Simulation summary

crystal & symmetry & system & functional & remark & result & expt. \\
\hline
baddeleyite-type TiO2 & P21/c & - & r2SCAN & - & theoretical band gap 2.65 eV & TiO2 (phase not stated): band gap 3.03 eV (300 K) \\
Ca2MgAg4Al3 & P-4m2 & - & HSE06 & - & formation energy -0.22 eV per atom & - \\
rock-salt CoO & Fm-3m & +0.8% biaxial strain in the (110) plane & PBEsol+DMFT & not the ground state & theoretical band gap 3.96 eV & - \\
C$_6$H$_4$Br$_2$O$_2$Se & Pc & under an applied pressure of 1 GPa & r²SCAN+D3(BJ)-ATM & doubtful & mean electron effective mass 1.04 electron masses & - \\
Zr4MoIr3 & I4/mmm & - & PBEsol & - & bulk modulus 204 GPa & - \\
Ta$_5$WCo$_4$ & P4/mmm & constrained to the Ta$_5$WMo$_4$ lattice & PBEsol+SOC & - & theoretical band gap 0.00 eV & - \\
CsPo & Pbam & +3% biaxial strain in the (001) plane & PBEsol & - & mean electron effective mass 0.64 electron masses & - \\
La$_3$Rh$_2$ZnGa$_2$ & Ima2 & - & HSE06 & - & theoretical band gap 0.00 eV & - \\